Calculated properties

BiNiIn2O6 (R3) by r2SCAN+U → states at the Fermi level per eV per atom of its element (Bi 6s) 0.34, states at the Fermi level per eV per atom of its element (Bi 6p) 0.007, states at the Fermi level per eV per atom of its element (Ni 3d) 0.11, states at the Fermi level per eV per atom of its element (In 5s) 0.004, states at the Fermi level per eV per atom of its element (In 5p) 0.012, states at the Fermi level per eV per atom of its element (O 2p) 0.18
tetragonal ScTi2TaC4 (I4/mmm) by r2SCAN → states at the Fermi level per eV per atom of its element (Sc 3d) 0.068, states at the Fermi level per eV per atom of its element (Ti 3d) 0.14, states at the Fermi level per eV per atom of its element (Ta 5d) 0.10, states at the Fermi level per eV per atom of its element (C 2p) 0.14
hexagonal Mg4Ir2InSi (P-6m2) by r2SCAN → states at the Fermi level per eV per atom of its element (Ir 5d) 0.65, states at the Fermi level per eV per atom of its element (In 5s) 0.069, states at the Fermi level per eV per atom of its element (In 5p) 0.98, states at the Fermi level per eV per atom of its element (Si 3p) 0.75
orthorhombic TmPdSn (Pnma) by r2SCAN → states at the Fermi level per eV per atom of its element (Tm 5d) 0.50, states at the Fermi level per eV per atom of its element (Pd 4d) 0.19, states at the Fermi level per eV per atom of its element (Sn 5s) 0.020, states at the Fermi level per eV per atom of its element (Sn 5p) 0.38
orthorhombic Ba5Rh (Pmma) by r2SCAN → states at the Fermi level per eV per atom of its element (Ba 5d) 0.71, states at the Fermi level per eV per atom of its element (Rh 4d) 0.22
LiNb2O5 (Cmcm) by r2SCAN → states at the Fermi level per eV per atom of its element (Nb 4d) 0.48, states at the Fermi level per eV per atom of its element (O 2p) 0.027
Sr2Zn5Si (Cmcm) by r2SCAN → states at the Fermi level per eV per atom of its element (Sr 4d) 0.88, states at the Fermi level per eV per atom of its element (Zn 3d) 0.010, states at the Fermi level per eV per atom of its element (Si 3p) 0.65
LaFe2GeP (I4mm) by r2SCAN → states at the Fermi level per eV per atom of its element (La 5d) 0.23, states at the Fermi level per eV per atom of its element (La 4f) 0.054, states at the Fermi level per eV per atom of its element (Fe 3d) 0.46, states at the Fermi level per eV per atom of its element (Ge 4s) 0.016, states at the Fermi level per eV per atom of its element (Ge 4p) 0.12, states at the Fermi level per eV per atom of its element (P 3p) 0.079
orthorhombic Y7Pt2S2 (Imm2) by r2SCAN → states at the Fermi level per eV per atom of its element (Y 4d) 0.90, states at the Fermi level per eV per atom of its element (Pt 5d) 0.14, states at the Fermi level per eV per atom of its element (S 3p) 0.050
hexagonal IrZn (P-6m2) by r2SCAN → states at the Fermi level per eV per atom of its element (Ir 5d) 0.53, states at the Fermi level per eV per atom of its element (Zn 3d) 0.013
tetragonal Ba5Ag4Zn (P4/mmm) by r2SCAN → states at the Fermi level per eV per atom of its element (Ba 5d) 1.21, states at the Fermi level per eV per atom of its element (Ag 4d) 0.035, states at the Fermi level per eV per atom of its element (Zn 3d) 0.007
tetragonal Ca2MgIr3Ga4 (P-4m2) by r2SCAN → states at the Fermi level per eV per atom of its element (Ca 3d) 0.28, states at the Fermi level per eV per atom of its element (Ir 5d) 0.47, states at the Fermi level per eV per atom of its element (Ga 4s) 0.058, states at the Fermi level per eV per atom of its element (Ga 4p) 0.42